formula, symmetry, theory, result, experimental value
MgTi2Sn, "P4/mmm, No. 123", WC, density of states within about 0.2 eV of the Fermi energy 1.029 states/eV per atom; mean carrier speed at the Fermi energy 2.962 10⁵ m/s, -
NbNi, "P4/mmm, No. 123", SOGGA11, formation energy from the elements -0.18 eV atom⁻¹, NbNi (phase not stated): formation enthalpy = -45.2 kJ/mol